Calculated properties

| Formula | Symmetry | Theory | Result |
|---|---|---|---|
| rhombohedral ZrTi$_4$S$_8$ | R$\bar{3}$m, #166 | r2SCAN meta-GGA | bulk modulus 76 GPa |
| orthorhombic BaRhGa$_2$ | Cmcm, #63 | r2SCAN meta-GGA | modulus of elasticity in shear 25.8 GPa; elastic modulus (E) 67.8 GPa; Poisson's ratio 0.31; mass density 6.82 g cm⁻³; bulk modulus −V(∂P/∂V) 57.6 GPa; universal anisotropy index A^U 1.1 |
| tetragonal Zn$_2$PI | I$\bar{4}$2d, #122 | r2SCAN+rVV10 | ⟨V$_{Bader}$⟩(Zn) 16.4 Å^3; ⟨V$_{Bader}$⟩(P) 27.1 Å^3; ⟨V$_{Bader}$⟩(I) 41.0 Å^3 |
| ScZrCS | P-3m1 | r2SCAN meta-GGA | volume per atom 15.4 A^3/atom |